Simulation summary

Task: estimate the r2SCAN result for the neutral Cs vacancy in Cs2LiYI6 (Fm-3m) (cell size N_atoms = 40) (remark: doubtful).
Answer: total magnetization of the cell 0.994 μ_B

Task: estimate the PBEsol result for Nb substituting for Si in Si2CN4 (Pc) (1 in every 8 substituted) (remark: doubtful: it relaxed to a cell whose proportions differ from the given one's by over 8%).
Answer: total magnetization of the cell 1 μ_B and maximum local spin moment 0.440 μ_B

Task: estimate the WC result for Sb substituting for Te (site 1 of 2) in Li2In2STe3 (C2) (1 in every 12 substituted).
Answer: total magnetization of the cell 1 μ_B and maximum local spin moment 0.585 μ_B

Q: What does PBEsol give for neutral antisite Ru on the Cr sublattice in CrRuFeGe (R3m) (cell size N_atoms = 32) (remark: doubtful: the moment doesn't fit the electron count, so bands are partly filled on this k-mesh)?
A: The total magnetization of the cell is 1.4 μ_B and the maximum local spin moment is 2.017 μ_B.

Q: What does SCAN+rVV10 give for Si substituting for Bi in Na3Bi (P-3c1) (1 in every 6 substituted)?
A: The total magnetization of the cell is 1 μ_B.

Q: What does r2SCAN give for Hf substituting for La in Ba2LaRuO6 (P-1) (1 in every 4 substituted) (remark: not the ground state)?
A: The total magnetization of the cell is 11 μ_B and the maximum local spin moment is 1.722 μ_B.

Task: estimate the PBEsol result for P substituting for O (2-fold site) in MgVO3 (Cmcm) (1 in 18).
Answer: total magnetization of the cell 5 μ_B and maximum local spin moment 0.770 μ_B

Task: estimate the PBEsol result for N substituting for O (site 2 of 3) in Sr2TiPbO6 (P21/c) (1 in every 24 substituted).
Answer: total magnetization of the cell 1 μ_B and maximum local spin moment 0.629 μ_B

Q: What does HISS give for P substituting for S (8-fold site) in NpS2 (P4/nmm) (1 in every 16 substituted)?
A: The total magnetization of the cell is 31 μ_B and the maximum local spin moment is 3.583 μ_B.

Q: What does PBEsol give for Si substituting for As in Rb2SrCaAs2 (P-4m2) (1 in every 8 substituted)?
A: The total magnetization of the cell is 1 μ_B.

Task: estimate the r2SCAN result for Si substituting for O (site 3 of 3) in Ba5Ta4O15 (P-3m1) (1 in every 15 substituted) (remark: doubtful: the moment doesn't fit the electron count, so bands are partly filled on this k-mesh).
Answer: total magnetization of the cell 1.5 μ_B and maximum local spin moment 0.601 μ_B

Task: estimate the PBEsol result for As substituting for S in Rb2TaSCl5 (I4mm) (1 in every 4 substituted).
Answer: total magnetization of the cell 1 μ_B and maximum local spin moment 0.338 μ_B